Simulation summary

| crystal | system | theory | remark | result |
|---|---|---|---|---|
| reaction [Fe(C₃H₄N₂)(H₂O)₅]²⁺ + C₃H₄N₂ ⇌ [Fe(C₃H₄N₂)₂(H₂O)₄]²⁺ + H₂O in aqueous solution | ligand, in any protonation state: imidazole | LC-ωPBE-D3(BJ)/SMD//B3LYP-D4 with no outer waters | the same calculation in ωB97M-V/SMD missed its lab check; the method's mean absolute error on like measurements is 10.4 log units | binding constant expressed as log10 K at 25 °C 3.6 |
| formation of [Zn(C₆H₁₈N₄)(H₂O)₂]²⁺ from [Zn(H₂O)₆]²⁺ and C₆H₁₈N₄ with release of 4 H₂O in aqueous solution | ligand, in any protonation state: triethylenetetramine | ωB97M-V/SMD//B3LYP-D4 with 12 explicit outer waters | this method missed its lab check; the method's mean absolute error on like measurements is 2.5 log units | binding constant expressed as log10 K at 25 °C 16.8; ΔrG⦵(25 °C) -96.2 kJ mol⁻¹ |
| reaction [InBr(H₂O)₅]²⁺(aq) + Br⁻(aq) ⇌ [InBr₂(H₂O)₄]⁺(aq) + H₂O | - | PBE0-D3(BJ)/SMD//B3LYP-D4 with 12 explicit outer waters | the same calculation in ωB97M-V/SMD missed its lab check; the method's mean absolute error on like measurements is 3.3 log units | binding constant expressed as log10 K at 25 °C 2.5 |
| ligand substitution reaction [Cr(NH₂OH)(H₂O)₅]³⁺ + NH₂OH → [Cr(NH₂OH)₂(H₂O)₄]³⁺ + H₂O in water | ligand, in any protonation state: hydroxylamine | ωB97M-V/C-PCM//B3LYP-D4 with no outer waters | the same calculation in ωB97M-V/SMD missed its lab check | binding constant expressed as log10 K at 25 °C 8.3 |
| complexation equilibrium [Fe(C₃H₂O₄)(H₂O)₄](aq) + C₃H₂O₄²⁻(aq) ⇌ [Fe(C₃H₂O₄)₂(H₂O)₂]²⁻(aq) + 2 H₂O | ligand, in any protonation state: malonate | LC-ωPBE-D3(BJ)/SMD//B3LYP-D4 with no outer waters | the same calculation in ωB97M-V/SMD missed its lab check; the method's mean absolute error on like measurements is 10.4 log units | binding constant expressed as log10 K at 25 °C 10.4 |
| reaction of [Pb(C₂H₃O₂)(H₂O)₃]⁺ with C₂H₃O₂⁻ in water yielding dissolved [Pb(C₂H₃O₂)₂(H₂O)] plus 2 H₂O | ligand, in any protonation state: acetate | ωB97M-V/C-PCM//B3LYP-D4 with no outer waters | the same calculation in ωB97M-V/SMD missed its lab check | binding constant expressed as log10 K at 25 °C 11.4 |
| the aqueous equilibrium [Ba(H2O)9]²⁺ + H3SiO4⁻ ⇌ [Ba(H3SiO4)(H2O)8]⁺ + H2O | ligand, in any protonation state: silicate | ωB97M-V/SMD//B3LYP-D4 with 12 explicit outer waters | this method missed its lab check; the method's mean absolute error on like measurements is 2.5 log units | binding constant expressed as log10 K at 25 °C -5.3; ΔrG⦵(25 °C) 30.4 kJ mol⁻¹ |
| the aqueous equilibrium [V(H2O)6]³⁺ + C2O4²⁻ ⇌ [V(C2O4)(H2O)4]⁺ + 2 H2O | ligand, in any protonation state: oxalate | LC-ωPBE-D3(BJ)/SMD//B3LYP-D4 with no outer waters | the same calculation in ωB97M-V/SMD missed its lab check; the method's mean absolute error on like measurements is 10.4 log units | binding constant expressed as log10 K at 25 °C 24.9 |
| ligand exchange [Au(C₂H₅NO₂)(OH)(H₂O)₂]²⁺ + C₂H₄NO₂⁻ ⇄ [Au(C₂H₄NO₂)₂]⁺ + 3 H₂O in aqueous medium | ligand, in any protonation state: glycinate | DLPNO-CCSD(T)/CBS//B3LYP-D4 plus ωB97M-V/SMD solvation with no outer waters | the same calculation in ωB97M-V/SMD missed its lab check; the method's mean absolute error on like measurements is 9.5 log units | binding constant expressed as log10 K at 25 °C 38.8 |
| ligand substitution reaction [Ir(H₂O)₆]³⁺ + C₃H₄N₂ → [Ir(C₃H₄N₂)(H₂O)₅]³⁺ + H₂O in water | ligand, in any protonation state: pyrazole | DLPNO-CCSD(T)/CBS//B3LYP-D4 plus ωB97M-V/SMD solvation with no outer waters | the same calculation in ωB97M-V/SMD missed its lab check; the method's mean absolute error on like measurements is 9.5 log units | binding constant expressed as log10 K at 25 °C 12.7 |
| [Mo(H₂O)₆]³⁺(aq) + SO₄²⁻(aq) ⇌ [Mo(SO₄)(H₂O)₅]⁺(aq) + H₂O | ligand, in any protonation state: sulfate | ωB97M-V/SMD//B3LYP-D4 with 12 explicit outer waters | this method missed its lab check; the method's mean absolute error on like measurements is 2.5 log units | binding constant expressed as log10 K at 25 °C 9.3; ΔrG⦵(25 °C) -53.1 kJ mol⁻¹ |
| aqueous complexation reaction Pd(CH₃N₅)(OH)(H₂O)₂⁺ + CH₂N₅⁻ = Pd(CH₂N₅)(CH₃N₅)(OH)(H₂O)⁰ + H₂O | ligand, in any protonation state: 5-aminotetrazolate | DLPNO-CCSD(T)/CBS//B3LYP-D4 plus ωB97M-V/SMD solvation with no outer waters | the same calculation in ωB97M-V/SMD missed its lab check; the method's mean absolute error on like measurements is 9.5 log units | binding constant expressed as log10 K at 25 °C 12.2 |